Computed values

At the r²SCAN+rVV10 level, MgICl in C2/m shows an E_form of -1.70 eV per atom. According to r2SCAN meta-GGA, Cs2SrNpO6 in Fm-3m has an E_form of -2.44 eV per atom. At the r2SCAN meta-GGA level, Sr3Cu2Au4 in C2/m shows an E_form of -0.60 eV per atom. According to r2SCAN meta-GGA, Sc2AgZn16 in R3m has an E_form of -0.21 eV per atom. At the r2SCAN meta-GGA level, Ca2RhIr3Sb4 in P-4m2 shows an E_form of -0.60 eV per atom. At the r2SCAN meta-GGA level, ordered Hf0.5Zr0.5Zn2 in Immm shows an E_form of -0.32 eV per atom. At the r2SCAN meta-GGA level, Mg3Ag6Zn in P21/m shows an E_form of -0.14 eV per atom. According to r2SCAN meta-GGA, ordered Ti3In0.75Ga0.25 in P4/mmm has an E_form of -0.22 eV per atom. According to r2SCAN meta-GGA, Pd3CuZn2 in P4/mmm has an E_form of -0.47 eV per atom. According to r²SCAN+rVV10, K2BiInS4 in P2/m has an E_form of -1.03 eV per atom. According to r2SCAN meta-GGA, Sc4C2ON in I-4m2 has an E_form of -1.68 eV per atom. According to r2SCAN meta-GGA, MgPd4Sn in C2/m has an E_form of -0.52 eV per atom.